First-principles data

DFT-r2SCAN predicts that CuAuGa2O4 (copper gold gallium oxide) [P-6m2, #187] (at 600 K) has a 50% quantile of the κ_L-weighted phonon frequency distribution for a 100 nm grain size of 106 cm⁻¹ and a 90% quantile of the κ_L-weighted phonon frequency distribution for a 100 nm grain size of 304 cm⁻¹.
r2SCAN+rVV10 gives KAuS (potassium gold sulfide) [Cmcm, #63] (at 300 K) a 50% quantile of the κ_L-weighted phonon frequency distribution for a 100 nm grain size of 37 cm⁻¹ and a 90% quantile of the κ_L-weighted phonon frequency distribution for a 100 nm grain size of 109 cm⁻¹.